DFT results

Crystal  Space group  Case  Method  Remark  Result
coherent epitaxial Zn layer on a one-monolayer-thick WS₂ sheet  -  -  r2SCAN+rVV10  -  equibiaxial mismatch strain ε_xx = ε_yy relative to the film's own hcp (0001) (tensile > 0) 22.2 %; biaxial strain ε vs. fcc (111) at equal volume per atom (tensile > 0) 16.6 %
initially bare W(110), after adsorbing 21.2 H per nm²  -  reaction 1/2 H2(g) → H(surface), 0.85 nm² cell  RPBE//r2SCAN+rVV10  r2SCAN+rVV10 missed its lab check  mean ΔE_rxn from zero up to this coverage -0.39 eV; mean energy of reaction for raising the coverage from 14.2 per nm² to this value -0.01 eV
oxygen vacancy near the a-Al₂O₃/a-InGa₃Zn₂O₈ interface  -  2.3 Å into the amorphous InGa3Zn2O8 from interface 2, total charge +1, reaction: H in the O vacancy → the vacancy + H on a nearby anion  r2SCAN + harmonic transition-state theory  one path at one site in one model; only H's modes are counted; no tunnelling; not checked against measurements  hydrogen/deuterium rate ratio of the forward reaction at 125 °C 2.1; hydrogen/deuterium rate ratio of the forward reaction at 400 °C 1.7
baddeleyite-type HfO₂  -  Hf vacancy defect, charge +1, spin 1/2, about C1 symmetry, nucleus: O with 3 Hf at 2.04 to 2.10 Å, 2.82 Å from the atom with the most spin  r2SCAN on HSE06 geometries  a lower, rearranged state exists; the state is in doubt  ∫(ρ↑ − ρ↓) dV over the atom's Voronoi cell 0.017 electrons
gaseous CFBr2I  -  name: dibromofluoroiodomethane  CCSD(T)//ωB97X-D3(BJ)  -  vertical ionization energy 9.84 eV; adiabatic ionization potential 9.73 eV
TiO₂ (anatase) (101) surface, clean before treatment, with O loss of 0.9 atoms/nm² compensated by 2 Br per lost O  -  reaction O(surface) + 2 HBr(g) → 2 Br(surface) + H2O(g), 1.16 nm² surface cell  r2SCAN+rVV10  not checked against measurements  mean ΔE_rxn from zero up to this coverage -1.09 eV
Cl-covered Mo(110) at a coverage of 14.3 Cl atoms/nm², starting from the clean surface  -  reaction 1/2 Cl2(g) → Cl(surface), 0.84 nm² surface cell  RPBE//r2SCAN+rVV10  r2SCAN+rVV10 missed its lab check; a rebuilt layer, which a real surface needn't reach  mean ΔE_rxn from zero up to this coverage -1.61 eV; mean energy of reaction for raising the coverage from 10.7 per nm² to this value -0.64 eV
Ge_2O≡Ge dangling bond near the Ge(001)/GeO₂ interface  -  0.9 Å into the Ge from interface 1, total charge +1, reaction: Ge-H → bare Ge + H in a nearby bond  r2SCAN  one path at one site in one model; more than one step, with one saddle converged; a carrier stays in the bands, so the reacting atoms have another charge; not checked against measurements  forward activation energy 1.80 eV; reverse activation energy 0.56 eV
Al₂Pt  Fm3̄m, no. 225  cleavage along the (111) plane, CaF2-type, interlayer spacing 1.70 Å at the cut, Al termination on both faces  r2SCAN  -  traction at a rigid opening displacement of 0.15 Å 11.4 GPa; traction at a rigid opening displacement of 0.3 Å 16.7 GPa; traction at a rigid opening displacement of 0.45 Å 18.5 GPa; traction at a rigid opening displacement of 0.51 Å 18.6 GPa; traction at a rigid opening displacement of 0.6 Å 18.4 GPa; traction at a rigid opening displacement of 0.8 Å 16.8 GPa
hydroxylated wurtzite ZnO(0001), with 5.6 bridging OH per nm²  -  reaction O-H* + InEt3 → O-InEt2* + C2H6 (first ligand exchange), 1.08 nm² cell  r2SCAN+rVV10  the polar slab has an unscreened field  In-O bond length of the newly formed bond in the product 2.14 angstrom
gas-phase reaction Hf(NMe2)3(NEtMe) → Hf(NMe2)2(NEtMe) + NMe2  -  -  a collision-limit estimate on PBE0-D3(BJ)  not checked against measurements  log10 of an upper bound on the high-pressure rate constant in s⁻¹ at 200 °C -21.4; log10 of an upper bound on the high-pressure rate constant in s⁻¹ at 300 °C -14.1; log10 of an upper bound on the high-pressure rate constant in s⁻¹ at 400 °C -9.0
the gas-phase dissociation IrCp(C2Me2)⁺ → Ir(C2Me2)⁺ + Cp  -  C2Me2: 2-butyne  ωB97M-V//ωB97X-D3(BJ)  not checked against measurements; a ground state's spin is unsure  reaction energy for dissociation at 0 K 4.63 eV
amorphous SiO₂ with a surface OH density of 4.1 nm⁻²  -  C atom (in a molecule with no bond to the surface; bonded to 2 O and C) of intact adsorbed CF3COOH, at a coverage of 0.69/nm²  PBEsol ΔSCF on r2SCAN+rVV10 geometries  not checked against measurements; one small patch, and a learned potential made the glass; the surface is metastable, as it has a lower form  C 1s core-level shift with respect to C bound to 2 O and another C in gaseous CF₃COOH -0.75 eV
GaN (wurtzite), Hf content 12.5% of cation sites, compensating cation vacancies 4.17% of cation sites  -  zero stress, one Ga₄₀Hf₆N₄₈ special quasirandom structure (SQS)  r2SCAN+rVV10  not checked against measurements  c-axis longitudinal speed of sound under open-circuit conditions 6.76 km/s
Hf₀.₅Zr₀.₅O₂:Be (Pca2₁, 3.12% cation-site substitution, 1.56% of O sites vacant for charge balance)  -  ε_biax = +2%, (001) film, one Zr₁₆Hf₁₅BeO₆₃ SQS, monodomain, axes: 1 long, 3 along P (P = 0 in fluorite)  PBEsol  not checked against measurements  stiffness tensor element c11 250 GPa; stiffness tensor element c22 345 GPa; stiffness tensor element c33 329 GPa; stiffness tensor element c23 104 GPa; stiffness tensor element c13 74 GPa; stiffness tensor element c12 79 GPa
bare Cu(111)  -  reaction Hf(OtBu)4 → Hf(OtBu)3* + OtBu* (Hf(OtBu)4 = tetrakis(tert-butoxo)hafnium) at a full inhibitor layer of ethanol (bound by EtOH → C2H5O* + ½ H2; 4.7 per nm²), 1.48 nm² cell  r2SCAN+rVV10  not checked against measurements; the inhibitors move aside, over an unknown barrier  apparent activation energy relative to the separated reactants 2.30 eV; activation barrier from the adsorbed state 3.22 eV; transition-state energy difference between the inhibited and uninhibited surfaces (inhibited − uninhibited, each at its best site) 3.33 eV; final-state energy with products adsorbed, relative to reactants at infinite separation 1.97 eV
Si-I  -  Fe-H pair (Feᵢ–Hᵢ), spin magnetic moments of 2 and 3 μB in charge states +1 and 0, respectively, metastable in charge state +1  HISS + one-dimensional multiphonon theory with HSE06 coupling  such values missed their lab check badly, and real capture can be far faster  hole capture cross section by direct multiphonon emission at 300 K for the defect in charge state 0 8.1e-17 cm²
amorphous In-Ga-Zn-O (In:Ga:Zn = 4:1:1)  -  In atom (bonded to 5 O; 3.23 Å from the defect) at interstitial H (charge -1; as H on metal; nearest metals In at 1.8 Å, In at 2.1 Å, Zn at 2.2 Å, Zn at 2.8 Å and Ga at 3.0 Å)  LAK on r2SCAN geometries  such values missed their lab check, which had only other elements; a learned potential made the glass; the structure isn't a minimum in HSE06; usually not the lowest form at this charge; the sign means little, as η is near 1  quadrupole coupling constant C_Q of ¹¹⁵In 164 MHz
amorphous In-Ga-Zn oxide (In:Ga:Zn = 5:1:3)  -  O atom (bonded to 3 In and 1 Zn; 2.64 Å from the defect) (the lower in coupling of 2 such) at an O vacancy holding one H (charge +1; as H on metal; the missing O was bonded to 3 In and 1 Ga; nearest metals Ga at 1.8 Å, In at 2.2 Å, In at 2.3 Å, In at 2.3 Å and In at 3.4 Å)  LAK on r2SCAN geometries  such values missed their lab check; a learned potential made the glass  C_Q (e²qQ/h) of ¹⁷O -2.90 MHz
a-Si₃N₄ with 4.3 NH₂/nm² and 4.3 NH/nm²  -  reaction Ru(C6H6)(chd) → Ru(C6H6)* + chd (Ru(C6H6)(chd) = (benzene)(1,3-cyclohexadiene)ruthenium), 1.16 nm² surface unit cell, gas-phase pressure of 10 Pa  transition-state theory on HSE06-D3(BJ)//r2SCAN+rVV10  r2SCAN+rVV10 missed its lab check on sticking probabilities; a lower path may exist; an upper limit; from a constrained structure, not a true saddle; its edge-sharing tetrahedra may be unusually reactive; one patch of a glass that a learned potential made; the slab has a lower form; with estimated vibrations  log10 of the net rate per site in s⁻¹ at 150 °C, for this reaction in the absence of competing ones -21.1; log10 of the net rate per site in s⁻¹ at 250 °C, for this reaction in the absence of competing ones -17.2; log10 of the net rate per site in s⁻¹ at 350 °C, for this reaction in the absence of competing ones -14.5; log10 of the net rate per site in s⁻¹ at 450 °C, for this reaction in the absence of competing ones -12.6
amorphous SiCN:H with a hydrogen content of 39 at.% (simulation cell Si₃₆N₂₂C₂₈H₅₄)  -  reaction Si-H + CH3OH → Si-OCH3 + H2 of one molecule with one Si-H bond, at one 1.49 Å bond picked for a low product, with the attacked Si bonded to 1 H, 1 N and 2 C, and the leaving H to 1 Si, with the molecule beside it, before it reacts  r2SCAN+rVV10  the glass is a bond-switching model  QTAIM charge of the attacked Si center 2.84 e; atoms-in-molecules (AIM) net charge of the leaving hydrogen -0.67 e; Bader charge of the molecule-derived O -1.16 e; Bader charge on the transferred H atom 0.60 e
amorphous In-Ga-Zn-O (In:Ga:Zn = 2:3:1)  -  In atom (neighbours O at 2.12, 2.16, 2.20, 2.27 and 2.45 Å; nearest metal Ga at 3.15 Å; 2.01 Å from the defect) with the most spin in its sphere at an O vacancy (charge +1; the missing O was bonded to 2 In and 2 Ga; nearest metals In at 2.0 Å, In at 2.4 Å, Ga at 2.4 Å, Ga at 2.7 Å and Zn at 3.1 Å)  r2SCAN  a learned potential made the glass; it may ionize in a larger cell; this form is never the stable one in HSE06  l = 0 component of the spin population in the atom's PAW augmentation sphere 0.100 electrons; p-electron spin moment of the atom within its PAW sphere 0.061 electrons; d-projected spin population within the atomic PAW sphere 0.005 electrons
strontium–bismuth neutral-atom pair in isolation  -  most stable electronic state found, E = 0 for the dissociated atoms  scalar-relativistic ωB97M-V  not checked against measurements; lacks spin-orbit coupling, which matters here  pair potential V(r) at r = 1.1 Å 197.5 eV; pair potential V(r) at r = 1.2 Å 134.7 eV; pair potential V(r) at r = 1.3 Å 93.34 eV; pair potential V(r) at r = 1.4 Å 65.01 eV; pair potential V(r) at r = 1.5 Å 45.45 eV; pair potential V(r) at r = 1.6 Å 31.85 eV
Ni₁₂Y₂P₇  P6̄, no. 174  structure optimized with r2SCAN  PBEsol  -  specific Sharvin conductance, (0001) plane 0.406 ×10¹⁵ S/m²; specific Sharvin conductance, (101̄0) plane 0.161 ×10¹⁵ S/m²; specific Sharvin conductance, (112̄0) plane 0.162 ×10¹⁵ S/m²; specific Sharvin conductance, (101̄1) plane 0.376 ×10¹⁵ S/m²
wurtzite GaN with 16.7% Mg and 16.7% Ti on the cation sublattice  -  (0001) film, biaxial strain ε = -2%, one quasi-random cation arrangement in a Ga₃₂Mg₈Ti₈N₄₈ cell  r2SCAN+rVV10  -  mean Ga charge state from Bader partitioning, positive for electron loss 1.66 e; mean Mg charge state from Bader partitioning, positive for electron loss 1.69 e; mean Ti charge state from Bader partitioning, positive for electron loss 2.03 e; mean N charge state from Bader partitioning, positive for electron loss -1.73 e
reaction Mo((CH3)3CN)(N(CH3)2)* → Mo((CH3)3CN)* + N(CH3)2* on Si-terminated tetragonal MoSi2(112)  -  -  harmonic transition-state theory on RPBE//rev-vdW-DF2  only an estimate, as no saddle converged  200 °C forward rate constant, log10(k/s⁻¹) 4.9; 300 °C forward rate constant, log10(k/s⁻¹) 6.3; 400 °C forward rate constant, log10(k/s⁻¹) 7.3; log10 of the reverse rate coefficient in s⁻¹ per surface site at 300 °C, for unit coverages of the reacting species 2.9
TiO₂ in the anatase structure with 1 interstitial Ga accompanying 3 Ga-for-Ti substitution per 16 formula units  -  lowest in energy of the arrangements tried, cell shape and volume relaxed, space group P1  PBEsol  not checked against measurements  lowest non-acoustic phonon frequency at the gamma point (49-atom cell, LO-TO splitting omitted) 67 cm-1; highest Γ-point optical phonon frequency (49-atom cell, without LO-TO splitting) 830 cm-1
gaseous SiH2(NMe2)2  -  name: bis(dimethylamino)silane  ωB97M-V//ωB97X-D3(BJ)  -  N(2p) character of the hole left by vertical ionisation 68 %; H(1s) character of the hole left by vertical ionisation 25 %; rms radius of the orbital vacated by ionization without geometry relaxation 1.8 angstrom
adsorbate-free Rh(111)  -  C atom (in C6H18HfN3; bonded to 3 H and N; C-N 1.47 Å; one of 5 alike) of the adsorbed product of the step Hf(NMe2)4 → Hf(NMe2)3* + NMe2*, at a coverage of 1.01/nm²  PBEsol ΔSCF on r2SCAN+rVV10 geometries  its lab check passed, but had no case like this; the product may have lower forms  C 1s core-level binding energy (CLBE, Fermi-level reference, aligned to one measured peak) 285.24 eV
HfN  Fm3̄m, no. 225  vacancy-mediated migration of Pt, substitutional on the Hf site, paired with V_Hf  optB86b-vdW on r2SCAN geometries  the same calculation in r2SCAN missed its lab check  E_a for diffusion at constant c_v 2.90 eV
hydroxylated beta-Ga₂O₃ (010) surface with 5.8 terminal and 5.8 bridging OH groups per square nanometre  -  reaction O-GaMe2* + O3 → O-GaMe(OOOMe)* (oxidant's insertion; following O-H* + GaMe3 → O-GaMe2* + CH4; the grafted Ga is bonded to one O and one OH of the surface), 1.37 nm² surface cell  r2SCAN+rVV10  not checked against measurements; an electron probably moves on adsorption; the surface has already gained unpaired spins  adsorption energy before reaction, E(adsorbed) − E(separated) -0.78 eV
diamond-cubic Ge  Fd-3m  Te on Ge's site, in the growth that favours it most, with chemical potentials relative to the elements of -0.13 eV for Te and 0 eV for Ge  r2SCAN with HSE06 band edges  an unsure finite-size correction; not checked against measurements  formation energy at the VBM for charge state +2 1.21 eV; formation energy at the VBM for charge state +1 1.64 eV; formation energy at the VBM for charge state 0 2.40 eV; formation energy at the VBM for charge state -2 4.60 eV; defect formation energy E^f for a mid-gap Fermi level 1.96 eV